Calculated properties

Calculations on Ra2YMoO6 [Immm] with r2SCAN+U yield a c-axis hole mass m_h,c of 2.5 m_0, a hole eff. mass (b direction) of 3.9 m_0 and a hole effective mass along the a axis of 5.2 m_0.

With r2SCAN+rVV10, we obtain for C21H28Cl6O3 [P1] a hole effective mass along the a axis of 10 m_0.

With r2SCAN+rVV10, we obtain for LiTlZnTe2 [C2/m] a hole mass 10° off the ab-plane normal of 0.53 m_0, a hole eff. mass (b direction) of 0.90 m_0 and a hole effective mass at 10 degrees from the crystallographic a direction of 1.9 m_0.

Calculations on CrCmOS2 [C2/m] with DFT (r2SCAN) yield a hole eff. mass (b direction) of 0.31 m_0, a hole effective mass along the a axis of 0.38 m_0 and a c-axis hole mass m_h,c of 14 m_0.

Calculations on TlMnScF6 [P312] with r2SCAN+U yield a m_h (∥ ab) of 8.5 m_0 and a c-axis hole mass m_h,c of 5.3 m_0.

With DFT (r2SCAN), we obtain for KLiCdO2 [C2/m] a hole eff. mass (b direction) of 1.0 m_0, a hole effective mass at 4 degrees from the crystallographic a direction of 5.5 m_0 and a hole mass 4° off the ab-plane normal of 18 m_0.

Calculations on CsRbGeCl4 [I4mm] with r2SCAN+rVV10 yield a m_h (∥ ab) of 0.15 m_0.

Calculations on barium cadmium tantalate (Ba3CdTa2O9) [P-3m1] with DFT (r2SCAN) yield a m_h (∥ ab) of 1.4 m_0 and a c-axis hole mass m_h,c of 1.4 m_0.

Calculations on Rb2HPO3 [Pnma] with DFT (r2SCAN) yield a hole eff. mass (b direction) of 3.5 m_0, a c-axis hole mass m_h,c of 4.5 m_0 and a hole effective mass along the a axis of 44 m_0.

Calculations on C12H12CuN2O6S [C2/c] with r2SCAN+rVV10 yield a c-axis hole mass m_h,c of 7.0 m_0.

Calculations on C22H28CoN2O10 [P-1] with r2SCAN+rVV10 yield a hole effective mass along the a axis of 13 m_0.

Calculations on SnP2O3Cl8 [P-1] with r2SCAN+rVV10 yield a hole eff. mass (39° from bc-plane normal) of 30 m_0 and a hole mass 29° off the ab-plane normal of 50 m_0.

With r2SCAN+rVV10, we obtain for CsYGeI6 [P312] a m_h (∥ ab) of 10 m_0 and a c-axis hole mass m_h,c of 32 m_0.

With DFT (r2SCAN), we obtain for AgHgPuO5 [C2/c] a hole effective mass at 8 degrees from the crystallographic a direction of 2.8 m_0, a hole mass 8° off the ab-plane normal of 4.4 m_0 and a hole eff. mass (b direction) of 5.9 m_0.

Calculations on Li4CuCo5O12 [C2/m] with r2SCAN+U yield a hole eff. mass (b direction) of 7.5 m_0 and a hole effective mass at 11 degrees from the crystallographic a direction of 33 m_0.

Calculations on MgFeV(P2O7)2 [P1] with r2SCAN+U yield a hole effective mass at 7 degrees from the crystallographic a direction of 12 m_0 and a hole mass 9° off the ab-plane normal of 39 m_0.